Computed values

- alpha-GaN, Ta dopant on a Ga site, charge +1, spin 1/2, about Cs symmetry, nucleus: Ta with 4 N at 1.98 to 2.05 Å, part of the defect and with the most spin: DD-PBE0 on HSE06 geometries (remark: transition-metal guests' couplings missed their lab check; the orbital term is left out, and may be large; the isotropic part lacks core polarization) anisotropic hf constant b(¹⁸¹Ta) (defined by A∥ = a + 2b) 58.7 MHz
- polar orthorhombic HfO2 [Pca21], In dopant on a Hf site, charge +1, spin 1, about C1 symmetry, nucleus: Hf with 7 O at 2.03 to 2.18 Å, 3.16 Å from the atom with the most spin: HSE06 (remark: a lower, rearranged state exists; the electron may be partly the host's own) Voronoi spin population of the atom -0.024 electrons, s-orbital spin population in the atom's PAW sphere -0.001 electrons, integrated p spin density inside the atomic PAW sphere -0.001 electrons, d-orbital spin population in the atom's PAW sphere -0.023 electrons
- a-SiO2 carrying 1.4 free OH nm⁻², ligand transfer O* + PF5 → O-PF4* + F*, which hands F to a top Si atom (originally bonded to 4 O), 1.45 nm² supercell: r2SCAN+rVV10 (remark: not checked against measurements; one patch of a glass that a learned potential made; the site is in a strained three-membered ring; the surface is metastable, as it has a lower form) adsorption energy E_ads prior to reaction, with negative values for exothermic adsorption -0.62 eV
- one additional N atom incorporated in an amorphous Ru80P20 matrix, single model, ground-state site, Ru neighbours (1.94, 1.95, 1.97, 2.05, 2.17 Å), ZPE not included: PBEsol on rescaled r2SCAN geometries (remark: not checked against measurements; a learned potential made the glass) ΔE_sol per atom from N2(g) at the lowest-energy site 0.32 eV
- ZB InP, Ga dopant on a P site, Q = +3, S = 1/2, point group ~Cs: r2SCAN on HSE06 geometries (remark: this charge is never the stable one) N↑ − N↓ summed over all Ga atoms 0.27 electrons, N↑ − N↓ summed over all In atoms 0.34 electrons, N↑ − N↓ summed over all P atoms 0.40 electrons
- out-diffusion of phosphorus at the (111) face of rhodium, P at 1.8 atoms/nm², initial state the most stable site 2.15–4.3 Å beneath the surface, final state the most stable surface site: RPBE on rescaled rev-vdW-DF2 geometries (remark: not checked against measurements; the saddle leads to a state with a displaced host atom) overall activation energy (no ZPE) 0.71 eV
- amorphous InGaZnO4 with 6.9 OH per nm², band of the O-H stretch of OH bonded to Ga and In (one mode per cell) at the reacting site after the step O-H* + AlMe3 → O-AlMe2* + CH4, 1.2 nm² cell: PBEsol (remark: not checked against measurements; one small patch, and a learned potential made the glass; the product may have lower forms) infrared intensity I⊥ (per cell, field perpendicular to the surface plane) 25 km/mol
- wurtzite Al0.75Sc0.25N with Mg on 4.17% of the cation sites and Si on 4.17% of the cation sites, stress-free, one quasi-random Al32Sc12Si2Mg2N48 cell, lowest unconstrained path found for polarization reversal in 48 formula units: PBEsol (remark: not checked against measurements) energy barrier for polarization reversal 71.7 meV per formula unit
- a shorted capacitor of tetragonal (P4mm) KNbO3 (001) between VN(001) electrodes, 16 cation planes thick, ending in NbO2 below and KO above, rock-salt VN strained to fit the film, started as one domain, polarized toward the top interface, polarity named as it started: spin-polarized r2SCAN+rVV10 on geometries relaxed without spin (remark: the same calculation in HSE06 missed its lab check; the film split into two opposed domains, so its polarization and field are only means; carriers spilled into the film in r2SCAN+rVV10, so barriers and fields reflect a pinned band edge, not the interface; rough, as the potential in the film isn't linear) electron barrier height for polarization directed away from the interface -0.33 eV, Φn (P pointing toward the interface) -0.67 eV, depth of the valence-band maximum below the electrode Fermi level (P away from the interface) 2.25 eV, hole barrier height for polarization directed toward the interface 2.59 eV
- amorphous In-Ga-Zn oxide (In:Ga:Zn = 2:1:3), O atom (bonded to 2 In, 1 Ga and 1 Zn at 1.85 to 2.35 Å), defect-free, quenched sample 4: r2SCAN with semicore states (remark: such values missed their lab check; a learned potential made the glass) ¹⁷O NMR quadrupolar coupling parameter C_Q 3.06 MHz
- Sc-doped wurtzite ZnO with Sc on 8.33% of cation sites and charge-compensating vacancies on 4.17% of cation sites, σ = 0, Zn42Sc4O48 SQS (one configuration), lowest path found for P reversal of 48 f.u., no constraint on the path: r²SCAN (remark: not checked against measurements) energy barrier for polarization reversal 39.9 meV per formula unit
- gallium zinc oxide (amorphous, 2 Ga per 1 Zn), O atom (bonded to 2 Ga and 1 Zn; 3.15 Å from the defect) at an O vacancy holding one H (charge -1; as H on metal; the missing O was bonded to 3 Ga; nearest metals Ga at 1.5 Å, Ga at 1.7 Å, Ga at 2.1 Å, Zn at 3.6 Å and Ga at 3.6 Å): LAK on r2SCAN geometries (remark: such values missed their lab check; a learned potential made the glass; metals trap two of the electrons) ¹⁷O NMR quadrupolar coupling parameter C_Q 5.03 MHz
- gas-phase ligand exchange MoHCp(CO)3 + Zn(C2H5)2 → Mo(C2H5)Cp(CO)3 + ZnH(C2H5): transition-state theory with Eckart tunneling on ωB97M-V//ωB97X-D3(BJ) (remark: not checked against measurements; a lower saddle may exist) base-10 logarithm of the high-pressure-limit probability of reaction per collision at 100 °C -33.5, base-10 logarithm of the high-pressure-limit probability of reaction per collision at 200 °C -27.9, base-10 logarithm of the high-pressure-limit probability of reaction per collision at 300 °C -24.1, base-10 logarithm of the high-pressure-limit probability of reaction per collision at 400 °C -21.5
- Al(acac)* → Al* + acac* on the Al/Ru-terminated RuAl(110) surface, acac: acetylacetonate: r2SCAN+rVV10//rev-vdW-DF2 (remark: the same calculation in rev-vdW-DF2 missed its lab check; a much lower path may exist; DFT didn't follow the whole path; the slab's lower magnetic state isn't used) forward activation barrier from the adsorbed reactant 1.29 eV
- clean InAs(001) β2(2×4), reaction AsH2C(CH3)3(g) → AsHC(CH3)3* + H* (dissociative adsorption) at the two atoms of one dimer (bare As and bare As), first-layer dimer, supercell area 2.96 nm²: HSE06-D3(BJ)//r2SCAN+rVV10 (remark: r2SCAN+rVV10 missed its lab check on barriers) TS energy vs. separated reactants 0.31 eV, reverse barrier relative to an intermediate state 1.52 eV
- RuF5* + B* → RuF4* + BF* on Ru(0001) (23.6 B/nm² precoverage), supercell area of 1.02 nm²: r2SCAN+rVV10//rev-vdW-DF2 (remark: the same calculation in rev-vdW-DF2 missed its lab check on clean surfaces' barriers; the layer has a lower arrangement that the search missed; the surface itself rearranges; the search may have missed a lower arrangement of the layer; only an estimate, as no saddle converged; the top lies below the separated reactants or products) coverage-induced shift of the transition-state energy from its clean-surface value, both relative to the gas phase -1.01 eV
- single I atom on NiSi(111) (Ni/Si termination) with 1.7 preadsorbed CH2CHCH2 per nm², supercell area of 1.16 nm²: r2SCAN+rVV10//rev-vdW-DF2 (remark: the same calculation in rev-vdW-DF2 missed its lab check on clean surfaces) chemisorption or physisorption energy (negative if bound) -3.01 eV, E_ads − E_ads(clean surface), positive if weaker -0.10 eV
- one additional S atom incorporated in an amorphous Ta4N5 matrix, single cell, lowest-energy site, Ta neighbors at 2.38, 2.46, 2.53 and 2.90 Å, no ZPE: r²SCAN (remark: not checked against measurements; a most stable site has a host atom moved to another place, and a lower one may have been missed; a learned potential made the glass) solution energy per atom at the energetically most favourable site, relative to spin-triplet S2(g) -1.46 eV
- C [Fd-3m], I on C's site, charge +2, 1 unpaired electron, no free-carrier scattering, 1e20 defects/cm³: r2SCAN + T-matrix and Boltzmann transport (remark: this method missed its lab check on dopants that give free carriers; leaves out scattering by the defect's spin or reorientation) average phonon-defect scattering rate at 4 THz 49 ns⁻¹, average phonon-defect scattering rate at 6 THz 660 ns⁻¹, average phonon-defect scattering rate at 8 THz 150 ns⁻¹, average phonon-defect scattering rate at 12 THz 170 ns⁻¹, average phonon-defect scattering rate at 16 THz 180 ns⁻¹, average phonon-defect scattering rate at 24 THz 160 ns⁻¹
- hexagonal Hf [P63/mmc], migration of the Mn interstitial: r²SCAN magnetic moment of the manganese atom in the minimum-energy configuration 0 μ_B, ground-state relaxation volume 15.1 Å³, nearest manganese-hafnium separation in the lowest-energy state 2.40 angstrom
- hydroxylated hexagonal (wurtzite) ZnO(10-10) with terminal OH at 3.0, bridging OH at 3.0 and H2O at 3.0 per nm², N atom (in C8H25HfN4; bonded to H, 2 C and Hf; donating an H bond to O) of reacted Hf(NMe2)4 (turned into C8H25HfN4 (with H from the slab, on O)), adsorption density 0.75 nm⁻²: HSE06 ΔSCF on r2SCAN+rVV10 geometries (remark: not checked against measurements; other products may be lower) N 1s binding energy shift relative to N bonded to 2 C and one Hf in gas-phase TDMAH 1.26 eV
- γ-InSe (R3m) with 3.12 at.% of the Se sublattice occupied by Cl (5.3×10^20 cm^-3), bulk layered crystal, periodic array of neutral dopants, site beside 3 In (in its layer's upper half, along z), at the undoped r2SCAN+rVV10 lattice: r2SCAN+rVV10 (remark: not checked against measurements; rough, as the carriers share unlike valleys) average relative lattice constant change expected on relaxing the supercell 0.054 %, relative c-axis expansion expected on cell optimization -0.145 %, lattice strain perpendicular to the c axis upon cell relaxation 0.153 %, solute lattice expansion coefficient (linear strain per solute number density) 1.01 Å³, calculated Eg(strained) − Eg(unstrained) for the dopant-induced lattice strain alone -0.031 eV
- the reaction C2* → 2 C* on Al/Cu-terminated η2-CuAl(001) (axes b < c < a): harmonic transition-state theory on optB88-vdW//rev-vdW-DF2 (remark: the same calculation in rev-vdW-DF2 missed its lab check on barriers; the surface itself rearranges) log₁₀ of the forward rate constant kf (s⁻¹) at 200 °C -13.9, log₁₀ of the forward rate constant kf (s⁻¹) at 300 °C -9.2, log₁₀ of the forward rate constant kf (s⁻¹) at 400 °C -6.0, log10(k_rev/s⁻¹) at 300 °C, per site at unit coverages -3.5
- a-InGaZnO (In:Ga:Zn = 5:1:3), O atom (bonded to 4 In; 3.99 Å from the defect) at an O vacancy holding one H (charge +1; as H on metal; the missing O was bonded to 3 In and 1 Zn; nearest metals Zn at 1.9 Å, In at 2.1 Å, In at 2.2 Å, In at 2.8 Å and Zn at 3.0 Å): HSE06 on r2SCAN geometries (remark: such values missed their lab check; a learned potential made the glass) ¹⁷O NMR quadrupolar coupling parameter C_Q -2.72 MHz
- intermediate in the aqueous oxidation of the Si-Si bond of SiH(OH)-SiH2 in the ring SiH(OH)(SiH2)5 (a cluster model of amorphous silicon) by H2O2, 3 further explicit waters, etchant at 1 mol/L, multistep oxidation; at this point: adduct: ωB97M-V/SMD//B3LYP-D4 Wiberg bond index of the Si–Si bond to the leaving group 0.78, intrinsic atomic orbital partial charge on the central silicon atom 0.82 e, charge of the departing Si atom in the intrinsic atomic orbital basis 0.11 e
- the aqueous oxidation of the Si-H bond of SiH(GeH3)(OH)-H (a cluster model of SiGe) by peracetic acid, 3 further explicit waters, etchant at 1 mol/L, multistep oxidation: PBE0-D3(BJ)/SMD//B3LYP-D4 (remark: this method missed its lab check) Gibbs free energy of the reactant complex relative to the separated reactants at 25 °C 14.3 kJ mol⁻¹, relative free energy ΔG of the adduct IM1 at 25 °C (separated reactants taken as zero) 61.2 kJ mol⁻¹, ΔG(separated reactants → adduct Int2) at 25 °C 35.3 kJ mol⁻¹, Gibbs energy of the third transition state relative to the separated reactants (H-O forms, Si-H breaks, O-O breaks and 3 H transfers, 25 °C) 88.7 kJ/mol, Gibbs free energy of the product complex relative to the separated reactants at 25 °C -428.0 kJ mol⁻¹
- bixbyite In2O3 [Ia-3], Zn on In's site, C2-symmetric In site, charge +3, 2 unpaired electrons, no free-carrier scattering: r2SCAN + T-matrix and Boltzmann transport (remark: this method missed its lab check on dopants that give free carriers; the defect's scattering is probably a little low; leaves out scattering by the defect's spin or reorientation; rough, as an atom is too loosely held to be harmonic; sensitive to a small gap between the defect's levels) κ_lat(300 K) at a defect concentration of 1×10¹⁷ cm⁻³ 13.4 W/m·K, kL (300 K, defect conc. 1e18 cm⁻³) 13.1 W/m·K, lattice heat conductivity for 1 × 10¹⁹ defects per cubic centimeter at 300 K 11.9 W/m·K, lattice thermal conductivity κL (300 K, 1e20 defects/cm³) 8.08 W/m·K
- SiH(OH)2-H + H2O2 reaction (Si–H oxidation, aqueous), 3 addl. explicit H2O, 1 M etchant, alt. path (not lowest found), stepwise oxidation: ωB97M-V/SMD//B3LYP-D4 (remark: this method missed its lab check; probably too high, as this functional overestimates saddles with a long O-O bond) ΔG‡(25 °C, largest rise from reactants or any earlier minimum) 131.6 kJ mol⁻¹
- rutile TiO2 supercell (16 formula units) with 1 B and 1 Ta substituting for Ti atoms, lowest in energy of the arrangements tried, relaxed to σij = 0, P1 space group, indexed on the ideal rutile cell with a ≤ b: PBEsol on r2SCAN+rVV10 geometries (remark: not checked against measurements; the rutile cell can't hold a distortion that may lower it) ⟨Z*aa⟩ of Ti 5.90 e, mean Born effective charge Z*bb of Ti 5.98 e, Born effective charge along c averaged over all Ti ions 7.21 e, ⟨Z*aa⟩ of Ta 7.40 e, mean Born effective charge Z*bb of Ta 8.05 e, Born effective charge along c averaged over all Ta ions 7.43 e
- amorphous Si3N4 with NH2 and NH surface densities of 4.3 and 4.3 nm⁻², etch step (*N)2(*NH)Si(NH2) + HF(g) + HF(g) → (*N)2(*NH)SiF + HF(g) + NH3(g) (HF replacing NH2, with a second HF as the proton's relay), Si site, reactant r(Si-N) = 1.71, 1.71, 1.81, 1.85 Å, rupture of the 1.71 Å bond, A_cell = 1.16 nm²: r2SCAN+rVV10 (remark: its edge-sharing tetrahedra may be unusually reactive; one patch of a glass that a learned potential made; one site of one small amorphous model; the surface is metastable, as it has a lower form) ZPE contribution to the overall reaction energy (reactants and products both separated) 0.03 eV
- interstitial W in organosilicate glass (SiCOH) where methyl groups number one-third of the Si atoms, charge state q = +2, electron chemical potential at midgap, average over the cells' most stable sites: HSE06 on r2SCAN geometries (remark: not checked against measurements; the glass is a bond-switching model) solution energy relative to a free tungsten atom -0.83 eV
- reaction SiOC(CH3)(CHC(CH3)(O))* → acac* + Si* on Co/Si-terminated CoSi2(110), acac: acetylacetonate: r2SCAN+rVV10//rev-vdW-DF2 (remark: the same calculation in rev-vdW-DF2 missed its lab check) forward activation barrier from the adsorbed reactant 0.55 eV